Calculated properties

With optB88-vdW//r2SCAN+rVV10, we obtain for the reaction Ru(tmm)(CO)3 → Ru(tmm)(CO)2* + CO (Ru(tmm)(CO)3 = tricarbonyl(trimethylenemethane)ruthenium) at a full inhibitor layer of HCOOH (bound by HCOOH + OH* → CHO2* + H2O; 4.1 per nm²), less one molecule per cell, on a-SiO<sub>2</sub> with an OH site density of 4.1 sites/nm² (1.45 nm² cell) (remark: not checked against measurements; one patch of a glass that a learned potential made; the slab has a lower form) an E<sub>TS</sub> relative to the separated reactants of 1.10 eV, a transition-state energy relative to the adsorbed state of 1.84 eV, a transition-state energy difference between the inhibited and uninhibited surfaces (inhibited − uninhibited, each at its best site) of 0.40 eV, a ΔE<sub>rxn</sub> (separated reactants → adsorbed products) of 0.93 eV and a reaction energy from the separated reactants to the separated products of 1.17 eV.